First-principles data

crystal & space group & case & functional & remark & magnetic moment per atom [μB per atom] \\
\hline
LiVNBr & P-6m2 & - & r2SCAN meta-GGA & - & 0.2 \\
potassium titanium selenide KTiSe$_{2}$ & R3m & - & DFT (PBEsol) & - & 0.2 \\
intermetallic Fe$_{3}$Ni$_{4}$ & C2/m & - & r2SCAN meta-GGA & - & 1.6 \\
strontium gadolinium gold sulfide Sr$_{2}$GdAu$_{5}$S$_{6}$ & C2/m & - & PBE+U & - & 0.5 \\
sodium cobalt aluminum fluoride NaCoAlF$_{6}$ & P321 & - & r2SCAN meta-GGA & - & 0.3 \\
niobium molybdenum vanadium oxide Nb$_{2}$MoVO$_{8}$ & Cmm2 & - & HSEsol & not the ground state & 0.2 \\
Mn3Ni3AsP2 & P-62m & - & optB88-vdW & not the ground state & 0.8 \\
calcium manganese antimonide CaMn$_{2}$Sb$_{2}$ & P-3m1 & -2.4% biaxial strain in the (0001) plane & BLYP & - & 0.0 \\
RbMnTiF7 & Cmcm & - & PBE+U & - & 0.5 \\
cesium nickel zinc fluoride CsNiZn$_{3}$F$_{9}$ & P-6c2 & - & r2SCAN meta-GGA & - & 0.1 \\
intermetallic Zr$_{9}$V$_{4}$Cr & P6$_{3}$/mmc & - & DFT (PBE) & - & 0.0 \\
sodium vanadium oxide NaV$_{4}$O$_{8}$ & C2/m & - & PBE+U & - & 0.1 \\